Computed values

When orthorhombic YVIr2Sb2 in Pmn2_1 is calculated with r2SCAN0, the computed minimum direct band gap is 2.471 eV.